Task: estimate the HSE06 on r2SCAN+rVV10 geometries result for single-layer CuLaP2Se6 with the CuInP2S6 structure (relaxed from polar initial geometry, dipole pointing upward) (remark: not checked against measurements; another form is lower than the polar one).
Answer: computed energy gap 2.47 eV

Task: estimate the PBE0-D3(BJ)/SMD//B3LYP-D4 result for Si–Si oxidation by HO2⁻(aq) in silicon modeled as the SiH2(SiH3)-SiH3 cluster (explicit solvation by 6 extra waters, 1 molar etchant, oxidation in more than one elementary step) (remark: this method missed its lab check; the change with temperature is unreliable).
Answer: log10 k (Eyring, per bond, k in s⁻¹, 80 °C, 1 M etchant) 3.6

Q: What does r2SCAN+rVV10 on rescaled rev-vdW-DF2 geometries give for subsurface N_i in Cu(111) (3 N* per cell, areal density 5.9 nm⁻², weakest-binding one moved to its minimum-energy site in the first 2.15 Å under the surface, other N* staying adsorbed) (remark: the same calculation in rev-vdW-DF2 missed its lab check on pure metals; this atom moved to a lower site on the surface, so it may no longer be the most weakly bound; metastable, as a structure with a displaced host atom lies lower; reference state: metastable, as a structure with two adatoms bonded lies lower)?
A: The E_rel with respect to N_ads is 0.45 eV.

Task: estimate the DD-PBE0 on HSE06 geometries result for an interstitial carbon atom (C_i) in diamond-cubic Ge (at the measured lattice, charge +1, spin 1/2, about C2v symmetry, nucleus: Ge with 4 Ge at 2.43 to 2.45 Å, 3.44 Å from the atom with the most spin, mean of 4 alike).
Answer: atomic spin population (Voronoi partitioning) 0.028 electrons